DFT results

LaScO3 perovskite, (110) film at +2% biaxial strain, space group Pnma, pseudocubic axes a ≤ b | PBEsol on r²SCAN+rVV10 geometries (remark: not checked against measurements) | average a-axis dynamical effective charge of lanthanum 4.30 e | average Z*bb(La) 4.30 e | Born effective charge along c averaged over all La ions 3.95 e | average a-axis dynamical effective charge of scandium 4.09 e | average Z*bb(Sc) 4.09 e | Born effective charge along c averaged over all Sc ions 3.99 e